DFT results

rock-salt CaO in Fm-3m, +3% uniaxial strain along [001], other dimensions held / DFT (PBEsol) / mean nearest-neighbour distance 2.384 angstrom / min. Ca–1NN distance 2.384 angstrom / longest Ca bond length in the first coordination shell 2.456 angstrom
SnS (tin(II) sulfide) in #131 / DFT (r2SCAN) / average DOS within approximately ±0.2 eV of the Fermi level 0.504 states/eV per atom / mean Fermi speed 4.556 10⁵ m/s
InB3N4 in #215 / HSE06@PBE / computed band gap 4.7 eV
TiNbN2 in #187 / MACE-MPA-0 (machine-learned potential) / lowest optical-branch frequency at the BZ center (negative for an imaginary mode) 203.6 1/cm
NbFeSb (niobium iron antimonide) in #216 / PET-OMAD-S (machine-learned potential) / G_VRH 71.15 GPa / isotropic Young's modulus in the Voigt–Reuss–Hill (VRH) scheme 184.8 GPa / elastic tensor component C11 289.6 GPa / elastic tensor component C12 84.95 GPa / elastic tensor component C44 55.58 GPa / VRH Poisson's ratio 0.299
RbBi2 in #227 / DFT (PBEsol) / mass per unit volume 7.818 g/cm3 / mean nearest-neighbour distance 3.549 angstrom / unit-cell parameter a 9.493 angstrom / mean distance d_avg of the 16 nearest atoms from the Rb site 3.979 angstrom; vs experiment: a = 9.609 Å (C15)
L12 Ni3Ge, at 4 GPa / DFT (PBEsol) / lowest optical-branch frequency at the BZ center (negative for an imaginary mode) 178.8 1/cm
ZnGeN2 (zinc germanium nitride) in #166, biaxially strained by -2.4% in the (0001) plane / DFT (PBEsol) / CBM effective mass 0.36 m_e